Calculated properties

YV17B36 [P6/mmm] (no spin) was studied in r2SCAN meta-GGA, where its crystallographic density D_x equals 5.17 g/cm³, its E_coh equals 6.39 eV atom⁻¹ and its Fermi-level density of states equals 0.381 per eV per atom.
ZrIr3B4 [P63/m] was studied in r2SCAN meta-GGA, where its crystallographic density D_x equals 13.43 g/cm³, its decomposition energy (negative if stable) equals 4 meV per atom, its E_coh equals 7.02 eV atom⁻¹ and its Fermi-level density of states equals 0.32 per eV per atom.
Within r2SCAN meta-GGA, TaNiGa [Imma] is found to have a crystallographic density D_x of 12.47 g/cm³, an E_coh of 5.54 eV atom⁻¹ and a Fermi-level density of states of 0.762 per eV per atom.
NiPdAs4 [P21/c] was studied in r2SCAN+rVV10, where its crystallographic density D_x equals 7.63 g/cm³, its decomposition energy (negative if stable) equals 17 meV per atom, its E_coh equals 3.91 eV atom⁻¹ and its Fermi-level density of states equals 0.20 per eV per atom.